Computed values

compound	symmetry	system	method	remark	result
Ni4Ca2PAs3	C222, #21	Sb-on-As substitution (4-fold site), 1 of 9 replaced	DFT-PBEsol	-	D(E) averaged from about 0.4 eV below to about 0.4 eV above EF 0.571 states/eV per atom
HgCd2O3 (10-10) surface	R-3m, #166	thickness t = 4.9 Å	r2SCAN+D4	-	vacuum work function 5.00 eV
V2TiHfN4 (11-20) surface	R3m, #160	thickness t = 6.0 Å	DFT-r2SCAN	-	average nearest-neighbor distance 1.967 Å; slab thickness between the outermost nuclei 4.766 Å; closest atom–atom distance 1.882 Å
Sn3Co2 (0001) surface	P63/mmc, #194	thickness t = 18.9 Å	DFT-PBEsol	-	D(E) averaged from about 0.2 eV below to about 0.2 eV above EF 0.704 states/eV per atom
beta-LaS2 (100) surface	-	thickness t = 8.0 Å	r2SCAN+D3(BJ)-ATM	-	specific surface energy 0.75 J/m^2
SrMg5P4	P-3m1	(11-20) surface, 4.2 Å film	DFT-HSE06	-	average nearest-neighbor distance 2.552 Å; slab thickness between the outermost nuclei 2.218 Å; closest atom–atom distance 2.474 Å
GeSiS3	P21/c, #14	2D slab, 1-layer	HISS	-	electron affinity χ 3.06 eV
AgMo7	C2/m, #12	Li-on-Ag substitution, 1 of 4 replaced	DFT-PBEsol	-	D(E) averaged from about 0.4 eV below to about 0.4 eV above EF 0.723 states/eV per atom
PtFe2Mn (100) surface	I4/mmm, #139	thickness t = 7.2 Å	DFT-HSE06	not the ground state	total magnetic moment per atom 2.73 μ_B/atom
Ti3HfAs2P2	P3m1, #156	-	DFT-PBEsol	-	D(E) averaged from about 0.4 eV below to about 0.4 eV above EF 0.362 states/eV per atom
MnCo5Ga4	P4/mmm	(101) surface, 11.1 Å film	r2SCAN+rVV10	doubtful	theoretical bandgap energy 0.00 eV
NiFeLa2Ge4	Amm2, #38	neutral Ni-on-Fe antisite, 32-atom simulation cell	DFT-PBEsol	doubtful	D(E) averaged from about 0.4 eV below to about 0.4 eV above EF 0.625 states/eV per atom; spin polarization near EF -7.66 %; M_tot per cell 1.253 μB; largest single-site spin moment (m_max) 1.032 μB
PdNi3GeSi	P3m1	-	DFT-r2SCAN	-	cell parameter a 3.952 Å; c-axis length 5.325 Å
Ti5Si3	P63/mcm, #193	Pt-on-Si substitution, 1 of 12 replaced	AM05	doubtful: it includes the strain energy of another functional's geometry	ΔE_sub 0.80 eV
BaIn3Bi	-	(100) film, about 7 Å thick, with Al for the outermost In	PBEsol+D3(BJ)	doubtful	D(E) averaged from about 0.2 eV below to about 0.2 eV above EF 0.715 states/eV per atom
RbAu2AsS4	I222	-	DFT-PBEsol	-	ΔEf -0.34 eV per atom
WScO4	Cmmm, #65	-	TM	doubtful: it includes the strain energy of another functional's geometry	ΔEf -2.63 eV per atom
V3W3Cr2	Immm	-	DFT-PBEsol	-	Debye temperature ΘD from the average sound velocity 402.5 K
InSbSnS (11-20) surface	R3m, #160	thickness t = 7.1 Å	HISS+SOC	-	ionization potential (IP) 5.06 eV
Nb5Se4	I4/m, #87	Br-on-Se substitution, 1 of 12 replaced	DFT-HSE06	-	ΔE_sub 1.85 eV
Ba4O3	P-43m, #215	Sr-on-Ba substitution, 1 of 16 replaced	DFT-PBEsol	-	ΔE_sub -0.07 eV
Zn4YMg8	C2/m, #12	neutral Y vacancy, 52-atom simulation cell, with respect to the elemental phases	AM05	doubtful: it includes the strain energy of another functional's geometry	defect formation enthalpy ΔHf 2.36 eV
Bi3SbSe4Cl4	Cm, #8	-	rVV10	-	average electron effective mass 0.28 m₀
rhombohedral Ni3Se2	R32	(10-10) surface, 5.1 Å film	r2SCAN+rVV10	-	vacuum work function 4.95 eV